ScAl<sub>2</sub>InN<sub>4</sub> [R-3m] / MACE-MPA-0 (machine-learned potential) / mixing energy relative to Sc<sub>3</sub>InN<sub>4</sub> and Al<sub>3</sub>InN<sub>4</sub> in the R-3m structure 33.67 meV/atom
Sc<sub>2</sub>AlInN<sub>4</sub> [P2/m] / DFT-LDA (remark: doubtful: it includes the strain energy of another functional's geometry) / mixing energy relative to Sc<sub>3</sub>InN<sub>4</sub> and Al<sub>3</sub>InN<sub>4</sub> in the R-3m structure 50.88 meV/atom